{"formula": "Cs2KMo3F12", "sg": "R-3m, No. 166", "xc": "r²SCAN+U", "E_VBM − E_VBM(opposite spin) [eV]": 0.30, "spin splitting between the conduction band edges [eV]": 0.11}
{"formula": "Zn2Mn(PO4)2", "sg": "P-1, No. 2", "xc": "r²SCAN+U", "E_VBM − E_VBM(opposite spin) [eV]": 1.07, "spin splitting between the conduction band edges [eV]": 0.06}
{"formula": "C32H28N4NiO8", "sg": "P-1", "xc": "r²SCAN+rVV10", "E_VBM − E_VBM(opposite spin) [eV]": 0.34, "spin splitting between the conduction band edges [eV]": 0.00}
{"formula": "Cs3YU2Te6", "sg": "C2/m", "xc": "r²SCAN+rVV10", "E_VBM − E_VBM(opposite spin) [eV]": 1.43, "spin splitting between the conduction band edges [eV]": 0.26}
{"formula": "La2CoMnO6", "sg": "R-3", "xc": "r²SCAN+U", "E_VBM − E_VBM(opposite spin) [eV]": 0.19, "spin splitting between the conduction band edges [eV]": 0.67}
{"formula": "Li2CdMnF6", "sg": "R3, No. 146", "xc": "r²SCAN+U", "E_VBM − E_VBM(opposite spin) [eV]": 2.35, "spin splitting between the conduction band edges [eV]": 0.28}
{"formula": "BaCu2Ge3O9·H2O", "sg": "Cmcm", "xc": "r²SCAN+U", "E_VBM − E_VBM(opposite spin) [eV]": 0.65, "spin splitting between the conduction band edges [eV]": 0.59}
{"formula": "NaMnF4", "sg": "P21/c, No. 14", "xc": "r²SCAN+U", "E_VBM − E_VBM(opposite spin) [eV]": 2.16, "spin splitting between the conduction band edges [eV]": 1.75}
{"formula": "FeNF2", "sg": "C2/m, No. 12", "xc": "r²SCAN+U+rVV10", "E_VBM − E_VBM(opposite spin) [eV]": 1.56, "spin splitting between the conduction band edges [eV]": 0.07}
{"formula": "Li4Cr3Ti5O16", "sg": "Cm, No. 8", "xc": "r²SCAN+U", "E_VBM − E_VBM(opposite spin) [eV]": 2.01, "spin splitting between the conduction band edges [eV]": 0.02}
{"formula": "ErCrO4", "sg": "I4122, No. 98", "xc": "r²SCAN+U", "E_VBM − E_VBM(opposite spin) [eV]": 2.08, "spin splitting between the conduction band edges [eV]": 0.66}
{"formula": "LuCuB5O10", "sg": "Ibam, No. 72", "xc": "r²SCAN+U", "E_VBM − E_VBM(opposite spin) [eV]": 0.11, "spin splitting between the conduction band edges [eV]": 2.98}
{"formula": "Fr2LiCeI6", "sg": "Fm-3m, No. 225", "xc": "r²SCAN+U", "E_VBM − E_VBM(opposite spin) [eV]": 0.43, "spin splitting between the conduction band edges [eV]": 0.91}
{"formula": "double perovskite Sr2MnUO6", "xc": "r²SCAN+U", "E_VBM − E_VBM(opposite spin) [eV]": 1.57, "spin splitting between the conduction band edges [eV]": 0.14}
{"formula": "MgMn5FeO12", "sg": "P1, No. 1", "xc": "r²SCAN+U+rVV10", "E_VBM − E_VBM(opposite spin) [eV]": 0.92, "spin splitting between the conduction band edges [eV]": 0.98}
{"formula": "Tl2AcPu3O12", "sg": "C2/m, No. 12", "xc": "r²SCAN+U", "E_VBM − E_VBM(opposite spin) [eV]": 0.00, "spin splitting between the conduction band edges [eV]": 0.12}
{"formula": "TlMgUBr6", "sg": "P-31c, No. 163", "xc": "r²SCAN+U", "E_VBM − E_VBM(opposite spin) [eV]": 1.78, "spin splitting between the conduction band edges [eV]": 0.31}
{"formula": "NiV2(PO4)3", "sg": "P-1, No. 2", "xc": "r²SCAN+U", "E_VBM − E_VBM(opposite spin) [eV]": 1.86, "spin splitting between the conduction band edges [eV]": 1.05}
{"formula": "PaH3F9", "sg": "Cc", "xc": "r²SCAN+rVV10", "E_VBM − E_VBM(opposite spin) [eV]": 0.03, "spin splitting between the conduction band edges [eV]": 2.71}
{"formula": "MnWO3", "sg": "R-3, No. 148", "xc": "r²SCAN+U", "E_VBM − E_VBM(opposite spin) [eV]": 0.97, "spin splitting between the conduction band edges [eV]": 0.92}
{"formula": "Y4NiMn3O12", "sg": "P-1, No. 2", "xc": "r²SCAN+U", "E_VBM − E_VBM(opposite spin) [eV]": 1.78, "spin splitting between the conduction band edges [eV]": 1.28}
{"formula": "Tl3UBr6", "sg": "P21/c", "xc": "r²SCAN+U", "E_VBM − E_VBM(opposite spin) [eV]": 1.96, "spin splitting between the conduction band edges [eV]": 0.12}
{"formula": "CaPuBr6", "sg": "R-3, No. 148", "xc": "r²SCAN+U", "E_VBM − E_VBM(opposite spin) [eV]": 0.25, "spin splitting between the conduction band edges [eV]": 1.24}
{"formula": "V5O12", "sg": "P21/c, No. 14", "xc": "r²SCAN+U", "E_VBM − E_VBM(opposite spin) [eV]": 1.29, "spin splitting between the conduction band edges [eV]": 0.09}
{"formula": "CoC4O4·6H2O", "sg": "P21/c, No. 14", "xc": "r²SCAN+U+rVV10", "E_VBM − E_VBM(opposite spin) [eV]": 0.08, "spin splitting between the conduction band edges [eV]": 0.02}
{"formula": "Rb4CrS4", "sg": "P42/nmc, No. 137", "xc": "r²SCAN+rVV10", "E_VBM − E_VBM(opposite spin) [eV]": 0.83, "spin splitting between the conduction band edges [eV]": 0.82}
{"formula": "Tl2Zn3RuF12", "sg": "R-3m, No. 166", "xc": "DFT (r2SCAN)", "E_VBM − E_VBM(opposite spin) [eV]": 0.71, "spin splitting between the conduction band edges [eV]": 1.82}
{"formula": "BiMo2O7(O3)", "sg": "P21/m, No. 11", "xc": "r²SCAN+rVV10", "E_VBM − E_VBM(opposite spin) [eV]": 0.80, "spin splitting between the conduction band edges [eV]": 0.43}
{"formula": "Rb2Ni2CoS4", "sg": "Fmmm", "xc": "DFT (r2SCAN)", "E_VBM − E_VBM(opposite spin) [eV]": 0.54, "spin splitting between the conduction band edges [eV]": 0.11}
{"formula": "SrMo2(PO4)3", "sg": "P-1, No. 2", "xc": "r²SCAN+U", "E_VBM − E_VBM(opposite spin) [eV]": 0.18, "spin splitting between the conduction band edges [eV]": 1.13}
{"formula": "Mn2TeO6", "sg": "Pbcm, No. 57", "xc": "r²SCAN+U", "E_VBM − E_VBM(opposite spin) [eV]": 1.12, "spin splitting between the conduction band edges [eV]": 1.24}
{"formula": "C16H14Br2CuN2O4", "sg": "C2/c", "xc": "r²SCAN+rVV10", "E_VBM − E_VBM(opposite spin) [eV]": 0.05, "spin splitting between the conduction band edges [eV]": 0.87}